Computed values

PBE predicts that a (001)-oriented α-cristobalite-like carbon dioxide surface (8.5 Å film) has an electron affinity of 3.5 eV.